Task: estimate the HSE06+D3 result for Zr2Sn2S5Se3 (space group P3m1) (at 8 GPa).
Answer: ΔV/V0 -16.14 %

Q: What does HSE06+D3 give for SiCl3 (space group R-3) (at 1.5 GPa)?
A: The ΔV/V0 is -15.42 %.

Q: What does HSE06 give for chalcopyrite silver selenogallate (space group I-42d) (at 2 GPa)?
A: The ΔV/V0 is -3.299 %.

Task: estimate the PBEsol result for Mn8Co10NiPd (space group I4/mmm) (at 2.5 GPa).
Answer: ΔV/V0 -1.153 %

Task: estimate the r2SCAN result for HfV2SiC4 (space group P3m1) (at 8 GPa).
Answer: ΔV/V0 -4.031 %

Task: estimate the r²SCAN+rVV10 result for MoReS4 (space group P-6m2) (at 0.5 GPa).
Answer: ΔV/V0 -1.148 %

Q: What does HSE06+D3 give for urea (CH4N2O) (space group P-421m) (at 3 GPa)?
A: The ΔV/V0 is -11.11 %.

Task: estimate the r2SCAN result for Fe4Pt5Ni (space group P4/mmm) (at 6 GPa).
Answer: ΔV/V0 -2.477 %

Task: estimate the r2SCAN result for TaMoSi2C4 (space group P3m1) (at 6 GPa).
Answer: ΔV/V0 -2.548 %

Q: What does r2SCAN give for Ta5WMn4 (space group P4/mmm) (at 6 GPa)?
A: The ΔV/V0 is -2.261 %.

Task: estimate the r2SCAN result for Au2AgSn4 (space group R-3m) (at 1.5 GPa).
Answer: ΔV/V0 -1.888 %

Q: What does r2SCAN give for HfRhIn5 (space group P4/mmm) (at 1 GPa)?
A: The ΔV/V0 is -1.016 %.

Task: estimate the PBEsol result for Fe4Co3 (space group I4/mmm) (at 4 GPa).
Answer: ΔV/V0 -1.767 %

Task: estimate the r2SCAN result for Si5CSn4 (space group R3m) (at 1.5 GPa).
Answer: ΔV/V0 -1.913 %

Q: What does r2SCAN give for Bi2RuFeO6 (space group P4/mmm) (at 10 GPa)?
A: The ΔV/V0 is -4.619 %.

Q: What does r2SCAN give for CaRhCoP2 (space group I-4m2) (at 12 GPa)?
A: The ΔV/V0 is -7.732 %.

Q: What does PBEsol give for ReRh5Ni2 (space group I4/mmm) (at 16 GPa)?
A: The ΔV/V0 is -4.877 %.

Q: What does PBEsol give for Eu2Rh2Al8SiGe3 (space group I4mm) (at 16 GPa)?
A: The ΔV/V0 is -11.95 %.

Task: estimate the r2SCAN result for Ti3GaN2 (space group P63/mmc) (at 2.5 GPa).
Answer: ΔV/V0 -1.244 %

Q: What does HSE06+D3 give for C22F14 (tetradecafluoropentacene) (space group C2/m) (at 2 GPa) (remark: doubtful: two programs disagree under rVV10)?
A: The ΔV/V0 is -10.51 %.

Q: What does HSE06 give for Ba3ZnP2O (space group P4/mmm) (at 4.5 GPa)?
A: The ΔV/V0 is -9.505 %.

Task: estimate the HSE06+D3 result for CS2 (carbon bisulfide) (space group P42/mnm) (at 4 GPa).
Answer: ΔV/V0 -32.69 %

Task: estimate the r2SCAN result for HfZr2Ti2O10 (space group R3m) (at 15 GPa).
Answer: ΔV/V0 -4.995 %

Q: What does HSE06+D3 give for XeF2 (xenon(II) fluoride) (space group I4/mmm) (at 8 GPa)?
A: The ΔV/V0 is -27.69 %.